Compound; Case; Method; Remark; Effective coordination number in cation layer 7 (counted from the polarization's positive face); Effective coordination number in cation layer 8 (counted from the polarization's positive face); Effective coordination number in cation layer 9 (counted from the polarization's positive face); Effective coordination number in cation layer 10 (counted from the polarization's positive face)
freestanding (111)-oriented Hf₀.₅Zr₀.₅O₂ thin film 10 cation layers thick, cut from the ferroelectric orthorhombic Pca2_1 phase; P ∥ c, alternating Hf/Zr planes, 1 × (OH⁻ on the P+ face, H⁺ on the P− face) adsorbed per 45 Å²; r2SCAN+rVV10; not checked against measurements; 6.8; 6.8; 6.8; 5.9